{"compound": "Ni2Se2BrCl", "space_group": "Pmm2", "method": "r2SCAN+rVV10", "Ni 3d electron count per atom (filled states)": 8.6, "centre of gravity of the occupied Ni 3d states with respect to the Fermi energy [eV]": -2.63, "Se 4p electron count per atom (filled states)": 4.3, "centre of gravity of the occupied Se 4p states with respect to the Fermi energy [eV]": -3.83, "Br 4p electron count per atom (filled states)": 5.3, "centre of gravity of the occupied Br 4p states with respect to the Fermi energy [eV]": -3.43}